Calculated properties

Formula  System  Functional  Remark  Highest temperature of the ALD window (scanned from 50 to 400 °C) [°C]
thermal ALD of Ru on Ru(10-15) using Ru(DMPD)2 and O3  doses: 10 Pa for 2 s then 100 Pa for 10 s, with 5 s purges, dmpd: 2,4-dimethylpentadienyl  a mean-field microkinetic model on rev-vdW-DF2 (worse than guessing on published processes)  this model missed its lab check; every site acts as a step edge in the model; the precursor already loosens a ligand as it lands; the model has no sink for the precursor's carbon, so any that stays limits growth; no sign that the precursor is stable; saturation is unsure, as dense layers rebuild the surface; rests on which adsorbates are assumed to crowd each other; the precursor may go on decomposing, so the real window may end far lower; the film may be impure  400